| formula | space group | method | result |
|---|---|---|---|
| K2LiPaO4 | P2/m, monoclinic | r²SCAN | nearest-neighbour Pa–O distance 2.04 Å; nearest-neighbour Li–O distance 2.13 Å; nearest-neighbour K–O distance 2.67 Å |
| Ag4ZnGa4 | I4/mmm, tetragonal | r²SCAN | ε2 at 3 eV excluding the intraband (Drude) term 9.3; ε2 at 5 eV excluding the intraband (Drude) term 2.9 |
| SrAg2Al | R-3m, rhombohedral | r²SCAN | position of the reflectivity dip 550 nm; reflectance at the dip 53 % |
| Sr3Pd2Sb4 | C2/m, monoclinic | r²SCAN+rVV10 | plasma frequency ωp 2.62 eV; vF,rms 4.58 ×10⁵ m/s; product of resistivity and mean free path 36.1 ×10⁻¹⁶ Ω m²; min. plasma freq. 1.53 eV; largest principal value of ωp 3.37 eV; resistivity scaling figure of merit ρλ for the best axis 25.1 ×10⁻¹⁶ Ω m² |
| Cs2Zn4V4O15 | C2/c, monoclinic | r²SCAN | effective mass of electrons 18.00 mₑ |
| C12H10BiCl3N2 | P-1, triclinic | r²SCAN+rVV10 | calculated minimum direct band gap 2.53 eV; calculated E_gap with SO coupling 2.43 eV |
| RbLiUBr6 | P-31c, trigonal | r²SCAN+U | μ_0M_s 0.068 T |
| LaAu3Ga4 | P4/mmm, tetragonal | r²SCAN | lanthanum 5d density of states at the Fermi energy per eV per lanthanum atom 0.74; lanthanum 4f density of states at the Fermi energy per eV per lanthanum atom 0.15; gold 5d density of states at the Fermi energy per eV per gold atom 0.095; gallium 4s density of states at the Fermi energy per eV per gallium atom 0.063; gallium 4p density of states at the Fermi energy per eV per gallium atom 0.40 |
| ZnScInS4 | Imma, orthorhombic | r²SCAN | elastic stiffness C44 44.1 GPa; elastic stiffness C55 40.5 GPa; elastic stiffness C66 22.5 GPa |
| Ba2(CN2)F2 | P-3m1 | r²SCAN with spin–orbit coupling | spin splitting ΔEVB 0.00 meV; k-linear spin-splitting coefficient of the valence band 0.00 eV Å; conduction-band spin splitting 0.00 meV; conduction-band spin-splitting coefficient α 0.00 eV Å |
| La3Ag2Zn | P4/mmm | r²SCAN | ε2 at 0.5 eV excluding the intraband (Drude) term 79; ε2 at 0.75 eV excluding the intraband (Drude) term 41; ε2 at 1 eV excluding the intraband (Drude) term 28; ε2 at 1.25 eV excluding the intraband (Drude) term 26; ε2 at 1.5 eV excluding the intraband (Drude) term 21; ε2 at 2 eV excluding the intraband (Drude) term 14 |
| FeRh2IrO8 | Cmmm, orthorhombic | r²SCAN+U | largest sphere-integrated spin magnetisation 3.90 μ_B |